{"formula": "AsCaNi", "sg": "I41md", "xc": "r2SCAN", "shear modulus [GPa]": 43, "E-modulus [GPa]": 111}
{"formula": "TlGe3SbTe5", "sg": "R3m", "case": "neutral Te vacancy", "xc": "r²SCAN+rVV10", "change in total supercell magnetisation on introducing a vacancy [Bohr magnetons]": 0.00}
{"formula": "O6Si2Ti", "sg": "C2/c", "xc": "HSE06", "calculated bandgap energy [eV]": 6.16}
{"formula": "B4BaSe7", "sg": "Pmn21", "case": "(1 0 0) facet", "xc": "r2SCAN", "γ_surf [J/m²]": 0.47}
{"formula": "Nb2O8TiZn", "sg": "P2", "xc": "r2SCAN", "crystallographic density Dx [g/cc]": 5.35, "ΔE vs. competing phases [meV/atom]": 23, "E_coh per atom [eV/atom]": 6.28}
{"formula": "double perovskite Ca2O6SbSc", "xc": "r²SCAN+rVV10", "incompressibility [GPa]": 167}
{"formula": "Sr23CuNb4O32", "sg": "Cm", "xc": "r2SCAN", "remark": "the magnetic order is undecided", "largest site-resolved magnetic moment [Bohr magnetons]": 0.39, "spontaneous magnetization [T]": 0.01, "energy of the lowest non-ferromagnetic order relative to the ferromagnetic state [meV per magnetic atom]": 0.0}
{"formula": "Ba3Bi2O9Ru", "sg": "P-1", "xc": "HSE06", "calculated bandgap energy [eV]": 1.28}
{"formula": "Ga5In3O12", "sg": "Ia-3d", "xc": "r2SCAN", "crystallographic density Dx [g/cc]": 6.62, "ΔE vs. competing phases [meV/atom]": 44, "E_coh per atom [eV/atom]": 4.73}
{"formula": "Ag2Se4SiSr", "sg": "I222", "xc": "an optimally tuned hybrid with spin-orbit coupling", "calculated bandgap energy [eV]": 1.53}
{"formula": "LaTe3Y", "sg": "Cmcm", "xc": "r2SCAN", "E_form [eV/atom]": -1.78}
{"formula": "ScSi2Zr2", "sg": "P4/mbm", "xc": "r2SCAN", "crystallographic density Dx [g/cc]": 5.01, "ΔE vs. competing phases [meV/atom]": 21, "E_coh per atom [eV/atom]": 5.82, "DOS(EF) [per eV per atom]": 0.66}